Hf<sub>5</sub>W<sub>2</sub> [R-3m] by PBEsol => lowest optical phonon at the zone centre (negative if imaginary) -31.28 cm⁻¹
TiGeO4 [Cmmm], on the lattice of ZrGeO4 by PBEsol => hole mass (harmonic mean over directions) 1.792 m_e
CePt<sub>4</sub>In [F-43m], +2% biaxial strain parallel to (001) by r2SCAN+SOC => density of states within about 0.2 eV of the Fermi level 0.902 states/eV per atom
Y<sub>3</sub>Hg<sub>4</sub>Al<sub>2</sub> [C2/m] by PET-OMat-S (machine-learned potential) => energy of formation -0.47 eV per atom
CoRuAl [I4mm] by PBEsol => elastic constant C12 147.4 GPa, elastic constant C13 183.7 GPa, elastic constant C33 268.4 GPa, elastic constant C44 161.8 GPa, largest spin moment on one atom 1.357 μB, magnetocrystalline anisotropy (positive for an easy axis) 0.212 meV/atom
LaIr<sub>2</sub>Al<sub>2</sub> [I4/mmm] by SevenNet-l3i5 (machine-learned potential) => shear modulus (Hill average) 35.66 GPa, Young's modulus (Hill average) 97.14 GPa, elastic constant C11 173.6 GPa, elastic constant C12 73.98 GPa, elastic constant C13 94.70 GPa, elastic constant C33 186.0 GPa
Sn<sub>2</sub>HgSeTe<sub>2</sub> [I4/mmm] by AM05+U+SOC => density of states within about 0.2 eV of the Fermi level 0.305 states/eV per atom
Co<sub>8</sub>Pt<sub>3</sub> [C2/m] by r2SCAN => net moment 1.47 μB per atom
PbNbNO<sub>2</sub> [P4/mmm] by CHGNet 0.3.0 (machine-learned potential) => lowest optical phonon at the zone centre (negative if imaginary) -397.9 cm⁻¹
Sn<sub>6</sub>GePb<sub>5</sub> [P3m1] by PBEsol => density of states within about 0.4 eV of the Fermi level 0.268 states/eV per atom
Li<sub>2</sub>CN<sub>2</sub> [I4/mmm], +0.5% biaxial strain parallel to (001) by PBEsol => theoretical band gap 3.63 eV
CaZnC<sub>2</sub>O<sub>6</sub> [R-3] by evGW0@r2SCAN => theoretical smallest direct gap 8.769 eV
Pt<sub>3</sub>Rh<sub>2</sub>Al [Cmmm], in the unit cell of Pt<sub>3</sub>Cu<sub>2</sub>Al by HSE06 => density of states within about 0.4 eV of the Fermi level 0.798 states/eV per atom
ordered CdS<sub>0.125</sub>Se<sub>0.25</sub>Te<sub>0.625</sub> [Pmm2] by HSE06 => volume 32.3 Å³ per atom
Pb<sub>2</sub>CGe [R3m] by PBEsol => volume 24.6 Å³ per atom
LiAuH<sub>2</sub>S<sub>2</sub> [Pm], 6 GPa by PBEsol (remark: doubtful) => mean electron mass 0.23 electron masses